Simulation summary

We ran HSE06-D3(BJ)//r²SCAN+rVV10 with a ωB97M-V cluster correction on the etch step (*Si)2(*SiCl)SiCl + HF(g) → (*Si)2SiClF + *SiHCl (HF breaking the Si-Si dimer bond) on Si(100)-(2×1), with one Cl on each dimer atom (1.18 nm² cell) (remark: r2SCAN+rVV10 missed its lab check on barriers) and found that its barrier height ΔE‡ above the adsorbed pre-reaction complex is 1.79 eV, its ΔE‡ measured from the separated reactants is 1.66 eV and its E_a,rev is 2.29 eV.

We ran LAK on r²SCAN geometries on an O atom (bonded to 1 In, 1 Ga and 1 Zn; 3.89 Å from the defect) at interstitial H (charge -1; as a hydroxyl; nearest metals Ga at 2.4 Å, Zn at 2.5 Å, Ga at 2.8 Å, Ga at 2.9 Å and In at 3.0 Å) in amorphous In-Ga-Zn-O (In:Ga:Zn = 4:2:3) (remark: such values missed their lab check; a learned potential made the glass; it may ionize in a larger cell; metals trap two of the electrons, and in HSE06 such forms are almost never as stable as charge +1; includes a lasting rearrangement of the glass) and found that its ¹⁷O C_Q is 6.44 MHz.

When the gas-phase dissociative electron attachment e⁻ + InH(OEt) → In(OEt) + H⁻ is calculated with CCSD(T)//ωB97X-D3(BJ) (remark: not checked against measurements), the reaction threshold energy from thermochemistry at 0 K is 0.10 eV.

When an isolated pair of neutral B and Lu atoms (lowest electronic state found, head-on collision, by centre-of-mass energy) is calculated with scalar-relativistic CCSD(T) (remark: not checked against measurements), the r_min at 1000 eV is 0.4101 Å and the r_min at 3000 eV is 0.2672 Å.